Al2 C2 Hf1 Ta3 [P3m1] by MACE-MPA-0 (machine-learned potential) => bulk modulus 186 GPa
As1 P1 Ta2 [P-6m2] by MACE-MPA-0 (machine-learned potential) => bulk modulus 192 GPa
ScGa2N3 [P3m1] by DFT (LDA) => bulk modulus 179 GPa
Ag1 Cu1 Pt1 Sn1 [F-43m] by PET-OMat-S (machine-learned potential) => bulk modulus 121 GPa
Ga1 Ta2 [P63/mmc] by MACE-MPA-0 (machine-learned potential) => bulk modulus 203 GPa
Hf2Zr2NbO10 [R-3m] by MACE-MPA-0 (machine-learned potential) => bulk modulus 251 GPa
Os1 Te1 Ti1 [F-43m] by DFT-r2SCAN => bulk modulus 172 GPa
YCd2Ge2 [P-3m1] by PET-MAD-S 1.6 (machine-learned potential) => bulk modulus 65 GPa
Al2 La1 N3 [P-3m1] by DFT-PBEsol => bulk modulus 172 GPa
zinc-blende InP [F-43m] by GFN1-xTB (tight binding) => bulk modulus 68 GPa; vs experiment: bulk modulus 71 GPa (cubic)
α-wolfram by rSCAN => bulk modulus 329 GPa; vs experiment: bulk modulus 308 GPa (bcc)
SC16 gallium monoarsenide [Pa-3] by DFT-PBE => bulk modulus 59 GPa; vs experiment: GaAs (F-43m): bulk modulus 75.3 GPa (298 K, adiabatic)
Ag1 Cd2 H3 O1 [P4/mmm] by MACE-MPA-0 (machine-learned potential) => bulk modulus 74 GPa
Co2 Fe1 Ni3 [P2/m] by MACE-MPA-0 (machine-learned potential) => bulk modulus 209 GPa
D022 niobium trialuminide by PET-MAD-S 1.6 (machine-learned potential) => bulk modulus 122 GPa
Li1 S2 Sb1 [R-3m] by PET-MAD-S 1.6 (machine-learned potential) => bulk modulus 45 GPa
face-centered cubic gold by DFT-PBEsol => bulk modulus 175 GPa; vs experiment: bulk modulus 173 GPa (fcc, 293 K, adiabatic, from elastic moduli)
Cd2SeS [P-4m2] by DFT-PBEsol => bulk modulus 57 GPa
Ga4 In3 P7 [R3m] by PET-OMat-S (machine-learned potential) => bulk modulus 66 GPa
K1 Mg1 N2 Y1 [P-4m2] by TPSS => bulk modulus 38 GPa
As1 Cd2 Cl1 [P3m1] by PBEsol+D3(BJ) (remark: doubtful: it relaxed to a cell whose proportions differ from the given one's by over 8%) => bulk modulus 27 GPa
Cd1 Cu4 Mg1 O6 [Cm] by CHGNet 0.3.0 (machine-learned potential) => bulk modulus 115 GPa
Nb4Co7Cu [P2/m] by SevenNet-0 (machine-learned potential) => bulk modulus 201 GPa
Cl6 Cs5 Rb1 [P2/m] by WC => bulk modulus 21 GPa
ZrOs [Pm-3m] by MACE-MPA-0 (machine-learned potential) => bulk modulus 235 GPa
Mo1 Nb1 P3 Ta1 [R3] by SevenNet-0 (machine-learned potential) => bulk modulus 186 GPa
O6 Pt1 Sr2 V1 [P4/mmm] by PET-OMat-S (machine-learned potential) => bulk modulus 165 GPa
Au1 Ni7 [Fm-3m], keeping the CuNi7 lattice by DFT-r2SCAN => bulk modulus 300 GPa
Nb [Im-3m], at 2 GPa by DFT-r2SCAN => bulk modulus 187 GPa; vs experiment: Nb (bcc, Im-3m) at ambient pressure: bulk modulus 170.3 GPa
Ge1 Ir2 Ni2 Si1 [P3m1] by PET-OMat-S (machine-learned potential) => bulk modulus 178 GPa
Co3 Mn3 Ni4 [P4mm] by MACE-MPA-0 (machine-learned potential) => bulk modulus 129 GPa
wurtzite aluminium nitride [P63mc] by AM05 => bulk modulus 202 GPa; vs experiment: bulk modulus 210 GPa (wurtzite, 300 K, adiabatic, derived from single-crystal stiffnesses)